DFT results

Formula  Case  Theory  Remark  Result
bare Mo(110)  reaction Ru(EtCp)2 → C14H17Ru* + H* (by C-H scission; Ru(EtCp)2 = bis(ethylcyclopentadienyl)ruthenium), 1.12 nm² cell  r2SCAN+rVV10  crowded by its periodic images  Bader atomic charge of the Mo atom taking part in the reaction, at the transition state 0.23 e; Bader atomic charge of the C atom taking part in the reaction, at the transition state -0.36 e; Bader atomic charge of the H atom taking part in the reaction, at the transition state -0.14 e
clean (110) facet of W  reaction MoCl5 → MoCl4* + Cl* at a full inhibitor layer of 2,2,6,6-tetramethyl-3,5-heptanedione (enol) (bound by Hthd → C11H19O2* + ½ H2; 1.3 per nm²), less one molecule per cell,, 1.48 nm² supercell  r2SCAN+rVV10  an unconfirmed saddle  Bader atomic charge of the Mo atom taking part in the reaction, at the transition state 1.03 e; Bader atomic charge of the Cl atom taking part in the reaction, at the transition state -0.62 e
AlN(0001), with NH2 on three in four of the top Al atoms and NH3 on the rest, carrying the product of N-H* + Mo(NtBu)2(NMe2)2 → N-Mo(NtBu)2(NMe2)* + HNMe2  reaction Mo(NtBu)2(NMe2)* + H2 → MoH(NtBu)(NHtBu)(NMe2)*, 1.00 nm² supercell  r2SCAN+rVV10  the polar slab has an unscreened field; the precursor's own reaction is doubtful  Bader atomic charge of the Mo atom taking part in the reaction, at the transition state 2.28 e; Bader atomic charge of the N atom taking part in the reaction, at the transition state -1.22 e
methylated amorphous SiO2 model of SiOCH (2.8 × 10¹⁴ Si-CH3/cm², 1.4 × 10¹⁴ OH/cm²) following chemisorption by O-H* + MoO2Br2 → O-MoO2Br* + HBr  reaction MoO2Br* + H2 → MoHOBr(OH)*, 1.45 nm² supercell  r2SCAN+rVV10  one patch of a glass that a learned potential made; the slab may have a lower form  Bader atomic charge of the Mo atom taking part in the reaction, at the transition state 2.51 e; Bader atomic charge of the O atom taking part in the reaction, at the transition state -0.92 e